Computed values

According to optB88-vdW//rev-vdW-DF2, the reaction Ru(EtCp)(dmpd)(g) + chd(g) → Ru(s) + cyclo[C(CHCH3)CHCHCHCH](g) + cyclo[CH2CH2CH2CH2CHCH](g) + 2 CH3CCH(g) + 1/2 C2H4(g) (chd: 1,3-cyclohexadiene, dmpd: 2,4-dimethylpentadienyl) (remark: this method missed its lab check, putting depositions too far uphill) has an electronic reaction energy of 3.53 eV, a reaction free energy with each gas at 1 bar (200 °C) of 1.08 eV, a reaction free energy with each gas at 1 bar (300 °C) of 0.62 eV and a reaction free energy with each gas at 1 bar (400 °C) of 0.16 eV. According to rev-vdW-DF2, the reaction RhCp(CO)2(g) + 2 Al(C2H5)3(g) → RhAl(s) + AlCp(g) + 6 C2H4(g) + 2 CO(g) + 3 H2(g) (remark: this method missed its lab check, putting depositions too far uphill) has an electronic reaction energy of 5.24 eV, a reaction free energy with each gas at 1 bar (200 °C) of -1.29 eV, a reaction free energy with each gas at 1 bar (300 °C) of -2.45 eV and a reaction free energy with each gas at 1 bar (400 °C) of -3.60 eV. At the optB88-vdW//rev-vdW-DF2 level, the reaction Mo(CH2CHCHCH2)3(g) + 3 CH3OH(g) → Mo(s) + 6 C2H4(g) + 3 HCHO(g) (remark: this method missed its lab check, putting depositions too far uphill) shows an electronic reaction energy of 3.45 eV, a reaction free energy with each gas at 1 bar (200 °C) of -1.14 eV, a reaction free energy with each gas at 1 bar (300 °C) of -1.97 eV and a reaction free energy with each gas at 1 bar (400 °C) of -2.80 eV. At the RPBE//rev-vdW-DF2 level, the reaction Rh(EtCp)(CO)2(g) + 16 H2O(g) → Rh(s) + 9 CO2(g) + 41/2 H2(g) (remark: this method missed its lab check, putting depositions too far uphill) shows an electronic reaction energy of 6.10 eV, a reaction free energy with each gas at 1 bar (200 °C) of -3.66 eV, a reaction free energy with each gas at 1 bar (300 °C) of -4.95 eV and a reaction free energy with each gas at 1 bar (400 °C) of -6.28 eV. According to r2SCAN+rVV10//rev-vdW-DF2, the reaction IrF6(g) + 3/2 CH3OH(g) → Ir(s) + 3/2 CO(g) + 6 HF(g) (remark: this method missed its lab check, putting depositions too far uphill) has an electronic reaction energy of -3.21 eV, a reaction free energy with each gas at 1 bar (200 °C) of -6.86 eV, a reaction free energy with each gas at 1 bar (300 °C) of -7.55 eV and a reaction free energy with each gas at 1 bar (400 °C) of -8.25 eV. At the optB88-vdW//rev-vdW-DF2 level, the reaction TiBr4(g) + 1/2 Si2Cl6(g) + 7/2 H2(g) → TiSi(s) + 4 HBr(g) + 3 HCl(g) (remark: this method missed its lab check, putting depositions too far uphill) shows an electronic reaction energy of 6.03 eV, a reaction free energy with each gas at 1 bar (200 °C) of 4.56 eV, a reaction free energy with each gas at 1 bar (300 °C) of 4.27 eV and a reaction free energy with each gas at 1 bar (400 °C) of 3.99 eV. At the r2SCAN+rVV10//rev-vdW-DF2 level, the reaction 1/2 [CoCl2]2(g) + 3 SiH4(g) → CoSi2(s) + SiCl2(g) + 6 H2(g) (remark: this method missed its lab check, putting depositions too far uphill) shows an electronic reaction energy of -1.74 eV, a reaction free energy with each gas at 1 bar (200 °C) of -3.61 eV, a reaction free energy with each gas at 1 bar (300 °C) of -3.96 eV and a reaction free energy with each gas at 1 bar (400 °C) of -4.31 eV. At the r2SCAN+rVV10//rev-vdW-DF2 level, the reaction Al(CH3CH(CH2)CH3)3(g) + Ir(acac)(CO)2(g) → IrAl(s) + CH3C(O)CHCCH2(g) + 2 CH3C(CH2)CH3(g) + CH3CCH(g) + 3 CO(g) + 4 H2(g) (acac: acetylacetonate) (remark: this method missed its lab check, putting depositions too far uphill) shows an electronic reaction energy of 8.23 eV, a reaction free energy with each gas at 1 bar (200 °C) of 0.68 eV, a reaction free energy with each gas at 1 bar (300 °C) of -0.63 eV and a reaction free energy with each gas at 1 bar (400 °C) of -1.95 eV.